DFT results

Within rev-vdW-DF2, OH adsorbed on bare TiC(100) (coverage 0.82 per nm², reacted: split into O (on C and Ti) and H (on C), 1 O-H bond opened) (remark: the same calculation in r2SCAN+rVV10 missed its lab check; other products may be lower) is found to have a ΔE_ads, reactive, from the gas phase (exothermic < 0) of -3.66 eV. An O atom (bonded to 2 Ga and 1 Zn; 2.94 Å from the defect) at an O vacancy holding one H (charge -1; as H on metal; the missing O was bonded to 3 In and 1 Ga; nearest metals Ga at 2.0 Å, In at 2.3 Å, In at 2.3 Å, In at 2.4 Å and Ga at 2.8 Å) in amorphous In-Ga-Zn oxide (In:Ga:Zn = 2:3:1) was studied in HSE06 on r2SCAN geometries (remark: such values missed their lab check; a learned potential made the glass; it may ionize in a larger cell; metals trap two of the electrons, and in HSE06 such forms are almost never as stable as charge +1; includes a lasting rearrangement of the glass), where its ¹⁷O C_Q equals 5.96 MHz. the gas-phase protolysis Rh(CH2CHCH2)(CO)2 + CH3CH2OH → Rh(CH3CH2O)(CO)2 + CH3CHCH2 was studied in transition-state theory with Eckart tunneling on PBE0-D3(BJ)//ωB97X-D3(BJ) (remark: the same calculation in ωB97M-V missed its lab check on rates), where its log10 of the bimolecular rate constant in cm³/(molecule·s) at 100 °C (high-pressure limit) equals -21.8, its log10 of the bimolecular rate constant in cm³/(molecule·s) at 200 °C (high-pressure limit) equals -20.4, its log10 of the bimolecular rate constant in cm³/(molecule·s) at 300 °C (high-pressure limit) equals -19.5 and its log10 of the bimolecular rate constant in cm³/(molecule·s) at 400 °C (high-pressure limit) equals -18.8. An O atom (neighbours In at 2.16 Å (which has 5 O), In at 2.18 Å (5 O), Zn at 2.22 Å (5 O), In at 2.29 Å (6 O); 2.15 Å from the defect) at an O vacancy (charge +2; the missing O was bonded to 2 In and 1 Zn; nearest metals Zn at 1.7 Å, In at 2.5 Å, In at 2.6 Å, In at 3.4 Å and In at 3.5 Å) in amorphous In-Ga-Zn-O (In:Ga:Zn = 10:1:1) (1 eV broadening, energy scale calibrated to ZnO's measured peak) was studied in LAK with a full core hole on r2SCAN geometries (remark: not checked against measurements; a learned potential made the glass), where its O K-edge XAS peak cross-section (1st of 3 peaks) equals 1.04 Mb, its X-ray absorption cross-section σ at the 2nd of 3 O K-edge peaks equals 0.59 Mb and its O K-edge XAS peak height (absolute cross section, 3rd of 3 peaks) equals 0.56 Mb. Within DD-r2SCAN, C on Al's site in wurtzite AlN (P63mc) (net spin 0 μB at charge +1 and 1 μB at charge 0) (remark: one vibration describes it poorly; such values missed their lab check) is found to have a S (q = +1, from the q = 0 geometry) of 17, a ħω_eff, charge state q = +1, along the +1/0 configuration coordinate of 75 meV, a ħω_eff, charge state q = 0, along the +1/0 configuration coordinate of 41 meV and a spectral width of the emission at T = 0 K (h⁺ capture, initial q = 0) of 0.45 eV. A Hf-for-Y substitution neighboring a Zr-for-Y substitution in cubic Y2O3 (charge +1, spin 1/2, on the Y site with 6 O at a mean 2.28 Å and the Y site with 6 O at a mean 2.28 Å, about C1 symmetry, nucleus: Hf with 6 O at 2.09 to 2.13 Å, part of the defect, 4.04 Å from the atom with the most spin) was studied in r2SCAN on HSE06 geometries, where its net unpaired spin inside the atomic Voronoi polyhedron equals 0.009 electrons. Within ωB97M-V//r2SCAN+rVV10, the reaction N2H4(g) + CH3* → N2H3* + CH4(g) (exchange with a surface group; the molecule's H atom bonds to the surface group's C atom, and the rest of the molecule stays on the surface) at a surface Ga atom on otherwise uncovered (10-10) surface of GaN (a neighbouring N bears H, 1.32 nm² cell) (remark: not checked against measurements) is found to have a pre-reaction adsorption energy, negative when bound of -2.13 eV, a ΔE_rxn from the separated reactants to the separated products of -0.58 eV, a ΔE_rxn from the separated reactants to the adsorbed products, prior to desorption of -0.88 eV and a desorption energy E_des (gaseous product) of 0.30 eV. Within LAK ΔSCF on r2SCAN geometries, an O atom (of a hydroxyl; neighbours In at 2.18 Å (which has 5 O), In at 2.30 Å (6 O), In at 2.31 Å (5 O); H at 0.973 Å; 0.97 Å from the defect) at an O vacancy holding two H (charge +2; as one H on metal and a hydroxyl; the missing O was bonded to 1 In, 2 Ga and 1 Zn; nearest metals Ga at 1.7 Å, Zn at 2.0 Å, In at 2.2 Å, Ga at 2.9 Å and In at 3.8 Å) in amorphous In-Ga-Zn-O (In:Ga:Zn = 2:1:1) (remark: a learned potential made the glass; without the cell's charged background, about 0.2 eV higher per unit of positive charge) is found to have an O 1s XPS binding energy shift vs. the mean over O atoms in the defect-free film of 1.75 eV.